Simulation summary

Compound; Symmetry; Functional; Volume per atom [Å³/atom]
hexagonal TiNiCuAl; P-6m2, no. 187; HSE06 hybrid DFT; 13